TASK predicts that a near-interfacial H_i defect in the SiO2-on-4H-SiC(11-20) structure (4.3 Å from interface 1 in a-SiO2, bonded to 1 O for q = +1 and to 1 Si for q = -1) (remark: one site in one model; its rebonding leaves an atom further out short of a bond; the H stays a proton, with its electrons on the stack's own atoms; not converged with the cell's size; the same calculation in HSE06 missed its lab check) has an effective correlation energy U (charge 0) of -0.86 eV.
r²SCAN+rVV10 predicts that the band of the symmetric C-H stretch of CH3 bonded to C (one mode per cell) at the reacting site after the step O-H* + O-Si(nPr)Cl2* → (O)2Si(nPr)Cl* + HCl (earlier: Si(nPr)Cl3 binds at O-H and loses Cl as HCl) on a-SiO2 (4.1 OH/nm²) (1.5 nm² supercell) (remark: one small patch, and a learned potential made the glass; the product may have lower forms) has a mean length of the stretching bonds of 1.093 Å and a Cartesian force constant between the bond's two atoms (along the bond) of 29.7 eV/Å².
LDA gives monoclinic P21/c Hf0.5Zr0.5O2 with 3.12% Ca substitution on the cation sublattice and, on the O sublattice, 1.56% charge-compensating plus 1.56% uncompensated vacancies (stress-free, Zr16Hf15CaO62 SQS supercell, one configuration) (remark: not checked against measurements) a mean static permittivity (at fixed strain) of 18.5, a mean optical permittivity of 5.31, a lowest principal static permittivity (at fixed strain) of 15.3, a middle principal static permittivity (at fixed strain) of 19.3 and a highest principal static permittivity (at fixed strain) of 20.8.
HSE06 predicts that B on Al's site next to S on N's site in wurtzite AlN (P63mc) (charge 0, spin 1/2, about Cs symmetry, nucleus: Al with 4 N at 1.88 to 1.92 Å, 2.49 Å from the atom with the most spin, mean of 2 alike) (remark: this charge is never the stable one; the isotropic part lacks core polarization) has a principal ²⁷Al hyperfine value (smallest in size) of 0.77 MHz, a principal ²⁷Al hyperfine value (middle in size) of -15.4 MHz and a principal ²⁷Al hyperfine value (largest in size) of -15.7 MHz.
HSE06 on r²SCAN geometries gives Mn interstitial in a-Si3N4 (net charge +1, Fermi energy at midgap, cell average over ground-state sites) (remark: not checked against measurements; a learned potential made the glass; the guest binds to a flaw of the glass in some cells) a solution energy (against a free Mn atom) of -2.47 eV.
optB88-vdW//rev-vdW-DF2 gives MoCl5* + B* → MoCl4* + BCl* over Mo(321) at an B precoverage of 16.2 per nm² (1.11 nm² surface supercell) (remark: the same calculation in rev-vdW-DF2 missed its lab check on clean surfaces' barriers; it may split as it lands; the search may have missed a lower arrangement of the layer) an activation barrier from the separately adsorbed reactants of 0.67 eV.
PBEsol gives the band of the rock of CH3 bonded to C (mixed with the twist of CH2 bonded to C and Zn; the higher in wavenumber of 2 such; one mode per cell) at the reacting site before the step O-H* + O-ZnEt* → (O)2Zn* + C2H6 (earlier: ZnEt2 binds at O-H and loses Et as C2H6) on a-InGaZnO4 (6.9 OH/nm²) (1.2 nm² supercell) (remark: such values missed their lab check in r2SCAN+rVV10; one small patch, and a learned potential made the glass) a harmonic wavenumber of 1200 cm-1.
RPBE on rescaled r²SCAN geometries predicts that a freestanding nanowire (growth direction [110], diameter 1.19 nm) of Al2Sc (Fd-3m, cubic) (wire stoichiometry Al22Sc11, 33 atoms in the 1D unit cell) has a largest atomic magnetic moment of 0.40 μB, a lowest atomic magnetic moment (negative if opposed to the largest) of 0.00 μB and a net sum of the atomic magnetic moments (per 33-atom cell) of 2.66 μB.
r²SCAN on HSE06 geometries gives the H_i-Mg_Hf complex in polar orthorhombic hafnium oxide (Pca21, orthorhombic) (charge 0, spin 1/2, about C1 symmetry, nucleus: Mg with 7 O at 2.05 to 2.41 Å and 1 H at 2.16 Å, part of the defect, 2.1 Å from the atom with the most spin) (remark: this charge is never the stable one; the electron may be partly the host's own) a quadrupole coupling eQVzz/h of ²⁵Mg of 7.43 MHz and a net spin on the atom (in its Voronoi cell) of -0.005 electrons.
B3LYP-D4/C-PCM gives Si-C bond oxidation by H2SO5(aq) (low-k organosilicate, cluster model Si(OSiH3)(OH)2-CH3) (1 mol dm⁻³ preassociated etchant, 3 further water molecules treated explicitly, oxidation in more than one elementary step) (remark: this method missed its lab check) a Gibbs energy rise at 25 °C (between the two points that set ωB97M-V's barrier) of 127.5 kJ/mol.
G0W0@ωB97X-D3(BJ)//ωB97X-D3(BJ) predicts that gaseous TiOI2 (name: diiodooxotitanium) (remark: not checked against measurements) has a binding energy of occupied level 7 (counted from the highest, with levels of like energy grouped) of 13.3 eV, a binding energy of occupied level 8 (counted from the highest, with levels of like energy grouped) of 13.4 eV, a binding energy of occupied level 9 (counted from the highest, with levels of like energy grouped) of 21.0 eV and a binding energy of occupied level 10 (counted from the highest, with levels of like energy grouped) of 28.0 eV.
r2SCAN predicts that the v_Ga-Mn_Ga complex in wurtzite gallium nitride (μ_tot(q = +2) = 1 μB, μ_tot(q = +1) = 2 μB) (remark: the spin is unsure; may be a broken-symmetry spin state; the carrier changes its orbital on the way; the carrier's state changes on the way, so the curve is extrapolated; from an extrapolated curve; such barriers missed their lab check, and real ones can be far lower) has a classical capture barrier from the configuration-coordinate curves (electron capture at charge +2) of 2.31 eV.
PBE0-D3(BJ)//ωB97X-D3(BJ) gives the reactant complex of the gas-phase ligand exchange Ru(MeCp)2 + Al(CH3)3 → Ru(MeCp)(CH3) + Al(MeCp)(CH3)2 (singlet) (remark: not checked against measurements) an enthalpy at 298 K relative to the separated reactants of -25.1 kJ/mol.
PBEsol ΔSCF on r²SCAN geometries gives the Ca_Al-C_Al complex in corundum (alumina) (charge -2, atom: O with 1 C at 1.32 Å, 2 Al at 1.94 to 2.11 Å and 1 Ca at 2.14 Å, 1.3 Å from the defect) (remark: such values missed their lab check) a core-level O 1s binding-energy shift (relative to the perfect crystal) of 0.68 eV.
LAK on r²SCAN geometries predicts that rutile GeO2 (P42/mnm) with Cl on 1.04% of the O sites (7.5×10²⁰ cm⁻³) (periodic array of neutral dopants, at the undoped r2SCAN lattice, no spin-orbit coupling) (remark: not checked against measurements) has a Fermi level above the conduction band edge (undoped host with as many electrons in jellium) of 0.874 eV.
r2SCAN predicts that Sc in place of Cu at a Σ5 symmetric tilt grain boundary in FCC Cu (boundary plane (210), tilt axis [001]) (30-site bicrystal (narrowest width 3.6 Å, GBs 12 Å apart) with one Sc per 0.14 nm² of GB, stretched normal to the GB plane at 0 K with the lateral cell vectors frozen) (remark: not checked against measurements) has a last normal stress before it first gives way of 10.3 GPa.
r2SCAN predicts that ruthenium monosilicide (RuSi) (Pm-3m, cubic) (under equibiaxial tensile strain in the (111) plane, relaxed along the normal) (remark: past the first instability in r2SCAN) has a mean in-plane true stress (at 18% biaxial strain) of 36.0 GPa, a mean in-plane true stress (at 20% biaxial strain) of 36.2 GPa, a mean in-plane true stress (at 22% biaxial strain) of 36.1 GPa, a mean in-plane true stress (at 24% biaxial strain) of 35.6 GPa and a mean in-plane true stress (at 26% biaxial strain) of 34.9 GPa.
r2SCAN predicts that ZnTe (F-43m) with Na on 6.25% of the Zn sites (1.1×10²¹ cm⁻³) (periodic array of neutral dopants, at the undoped r2SCAN+rVV10 lattice, no spin-orbit coupling) (remark: not checked against measurements) has an energy of the conduction valley at L relative to the band edge (undoped host) of 0.355 eV and a change on doping in the energy of the conduction valley at L relative to the band edge of -0.018 eV.
r²SCAN on r²SCAN+rVV10 geometries gives a C atom (bonded to 2 C and S) of intact adsorbed PhSH on hydroxylated monoclinic ZrO2(-111), with 4.5 bridging OH per nm² (coverage 0.75 per nm²) (remark: at best metastable, as a reacted form is lower) a Bader charge of C (ground state) of -0.23 e, a Bader charge of C (with the core hole, counting its charge) of -1.24 e and an adsorbate's gain of Bader electrons with the core hole (which overstates the charge transfer) of 0.13.
HSE06 gives interstitial H near the a-Y2O3/a-SiO2 interface (2.0 Å from interface 1 in a-SiO2, bonded to 1 O for q = +1 and to 1 Si for q = -1) (remark: one site in one model; a metastable level; includes a wider rearrangement of the stack; the H stays a proton, with its electrons on the stack's own atoms; not converged with the cell's size; this method missed its lab check; includes rebonding) a mass-weighted displacement ΔQ between the charge states (0/-1) of 13.3 amu^½ Å.
r2SCAN predicts that the O_i-Ti_Si complex in 4H-silicon carbide (4H polytype, charge +1, Cs symmetry, local vibrational mode: the highest of 2, mainly a stretch of C-O) has a share of the mode's kinetic energy (on a C 1.37 Å from the defect's O) of 0.53, a share of the mode's kinetic energy (on the defect's O) of 0.44 and an angle of the motion from the c axis (for the defect's O) of 83 degrees.
HSE06 ΔSCF on r²SCAN geometries predicts that an O atom (neighbours Zn at 1.89 Å (which has 4 O), In at 2.19 Å (6 O), In at 2.21 Å (5 O), In at 2.27 Å (5 O); 3.0 Å from the defect) at an O vacancy (charge 0; the missing O was bonded to 3 In and 1 Zn; nearest metals In at 2.0 Å, In at 2.1 Å, Zn at 2.5 Å, In at 2.7 Å and Zn at 2.9 Å) in amorphous In-Ga-Zn oxide (In:Ga:Zn = 3:1:1) (remark: not checked against measurements; a learned potential made the glass; it may ionize in a larger cell) has a core-level O 1s binding-energy shift (relative to its element's mean in the defect-free film) of -0.36 eV.
r2SCAN gives interstitial hydrogen in amorphous indium aluminum oxide (In:Al = 2:1) (charge state -1, H bonded to In (1.78 Å), closest O 2.64 Å away from H) (remark: a learned potential made the glass; this method's wavenumbers just missed their lab check) a highest harmonic wavenumber of H of 1606 cm-1 and a Bader charge of H of -0.44 e.
LAK on r²SCAN geometries predicts that an O atom (bonded to 1 Ga and 2 Zn; 3.36 Å from the defect) at interstitial H (charge +1; as a hydroxyl; nearest metals Ga at 2.4 Å, Zn at 2.6 Å, Ga at 3.2 Å, Zn at 3.4 Å and Zn at 3.6 Å) in amorphous ternary oxide containing gallium and zinc in a mole ratio of 1 to 1 (remark: such values missed their lab check; a learned potential made the glass; includes a lasting rearrangement of the glass) has a quadrupole coupling C_Q of ¹⁷O of 4.08 MHz.
r²SCAN+rVV10//rev-vdW-DF2 predicts that the reaction Ru(CH2CHCHCH2)(PhEt)* → Ru(CH2CHCHCH)(PhEt)* + H* on Ru(10-15) precovered with 1.2 PhEt per nm² (1.69 nm² cell, PhEt: ethylbenzene) (remark: the same calculation in rev-vdW-DF2 missed its lab check on clean surfaces' barriers) has an energy of the transition state relative to the gas-phase reactant of -5.06 eV.
r²SCAN with HSE06 band edges predicts that the Cr_i defect in ordered Hf0.5Zr0.5O2 (P21, monoclinic) (alloy with an ordered atomic arrangement) (remark: a lower state may be missing; less sure for a partly filled d or f shell; a charge may not be stable; the host's gap may be too narrow) has a transition level above valence band (+1/0) of 4.41 eV, a transition level below conduction band (+1/0) of 1.30 eV, a transition level above valence band (0/-1) of 4.44 eV and a transition level below conduction band (0/-1) of 1.26 eV.
r²SCAN ΔSCF on r²SCAN+rVV10 geometries predicts that an O atom (in CO; bonded to C, and to 2 Ta of the surface) of the adsorbed product of the step Mo(CO)6 → Mo(CO)5* + CO* on uncovered (110) face of tantalum (adsorbed at a surface density of 0.81 × 10¹⁴ per cm²) (remark: its lab check passed, but had no case like this; the product may have lower forms) has a core-level O 1s binding energy (from the Fermi level, calibrated to one measured line) of 531.65 eV.
PBEsol on HSE06 geometries predicts that the Mg_B-C_B complex in h-boron nitride (P63/mmc, hexagonal) (at the measured lattice, charge +1, spin 1/2, about C1 symmetry, nucleus: Mg with 4 N at 1.94 to 2.14 Å, part of the defect, 1.97 Å from the atom with the most spin) (remark: the isotropic part lacks core polarization) has an isotropic ²⁵Mg hyperfine coupling a of 5.76 MHz and an axial ²⁵Mg hyperfine coupling b (A∥ = a + 2b) of -0.72 MHz.
rev-vdW-DF2 on r²SCAN+rVV10 geometries predicts that one He atom in amorphous La2O3 (remark: not checked against measurements; a learned potential made the glass; in some cells counted from a lower form of the glass, or a structure isn't fully relaxed) has a solution energy at the lowest site (from the free gas, negative if bound, median over 5 cells) of 0.15 eV.
ωB97X-D3(BJ) predicts that the ReF6 + HCOOH → Re(HCOO)F5 + HF TS (protolysis, gas phase) (on the doublet potential energy surface) has a magnitude of the imaginary frequency of 127 cm-1, a total Hirshfeld charge on the first reactant's atoms of -0.06 e and a net spin population on the first reactant's atoms of 0.94.
r²SCAN ΔSCF on r²SCAN+rVV10 geometries predicts that a C atom (in a molecule with no bond to the surface; bonded to 3 F and C) of intact adsorbed CF3COOH on Si(100)-(2×1), with one OH and one H on each dimer, and every OH on the same side of the row (coverage 0.85 per nm²) (remark: the surface is metastable, as it has a lower form; at best metastable, as a reacted form is lower; less sure, as electrons probably drifted into a level that the hole pulls down) has a core-level C 1s binding energy (from the vacuum level of the adsorbate-free surface, calibrated to one measured line) of 297.50 eV.
r²SCAN+rVV10 gives Si adatom on a freestanding 1T-phase PtSe2 monolayer (remark: the same atoms are lower as another defect; such values missed their lab check) a transition level above valence band (0/-1) of 1.24 eV, a transition level below conduction band (0/-1) of 0.34 eV and a transition level relative to the vacuum level (0/-1) of -4.71 eV.